DFT results

crystal, case, functional, O-H distance at the transition state (a bond that the reaction breaks) [Å], lower bound on the transition state's imaginary frequency [cm-1]
bare Ru(0001), "reaction EtOH → OEt* + H* (by O-H scission; EtOH = ethanol), 1.01 nm² cell", r2SCAN+rVV10, 1.42, 1228